Calculations on potassium lead tin chloride (K2PbSnCl6) (P4/mmm, No. 123) with MACE-MPA-0 (machine-learned potential) yield an average volume per atom of 35.8 Å3/atom. With PBE+U, we obtain for Gd4Ir6RhGe6 (Im-3m) an average volume per atom of 17.9 Å3/atom. With r2SCAN, we obtain for Hf2CrN3 (C2/c) an electronic density of states near the Fermi level (within about 0.4 eV) of 0.370 states/eV per atom, a spin polarization near the Fermi level of 31.39 % and a highest spin moment of any atom of 2.970 μB. Experimentally, unstrained GeO2 (rutile, P42/mnm) has a band gap of 4.68 eV. Calculations on rutile germanium dioxide (biaxially strained by +3% in the (001) plane, cell otherwise fixed) with HSE06@PBE yield a theoretical minimum direct band gap of 2.454 eV. With PBE, we obtain for ordered Ta0.5Nb0.5 (Pm-3m, No. 221) (pressure: 4 GPa) an electronic density of states near the Fermi level (within about 0.2 eV) of 1.427 states/eV per atom, a ⟨v_F⟩ of 5.639 10⁵ m/s, a G_Hill of 55.17 GPa, a VRH Young's modulus of 151.6 GPa, a c11 of 280.7 GPa and a c12 of 160.0 GPa. With PBE+D3(BJ), we obtain for WReS3Se (P3m1, No. 156) a formation energy of -0.59 eV/atom. Calculations on K4Mn3ZnF12 (Im-3m) with PBE+U yield a net magnetization of 0.25 μ_B/atom. Calculations on indium gallium aluminum antimonide (In2GaAlSb4) (P-4m2, No. 115) with LDA yield an average volume per atom of 30.9 Å3/atom.